Calculated properties

Task: estimate the HSE06 on r²SCAN geometries result for an O atom (bonded to 1 In, 2 Ga and 1 Zn at 1.86 to 2.56 Å) in amorphous InGaZnO₄ generated with a cooling rate of 3 K/ps (quenched structure 3, no defects) (remark: such values missed their lab check; a learned potential made the glass).
Answer: electric quadrupole coupling constant C_Q of the O-17 nucleus -3.35 MHz